At the RPBE//rev-vdW-DF2 level, SiBr2CH3* on Si-terminated ZrSi2(021) (c < a < b) (remark: the same calculation in rev-vdW-DF2 missed its lab check) shows an energy of formation from CH4(g), SiH4(g), HBr(g) and H2(g) of -1.43 eV.